Formula & Space group & System & Functional & Remark & Transition level ε(2+/0) measured from the VBM [eV] \\
\hline
o-HfO2 & Pca21 & (Zr_Hf–O_i) defect complex & DFT (r2SCAN) & the host may rearrange around Zr_Hf–O_i(+2) & 0.07 \\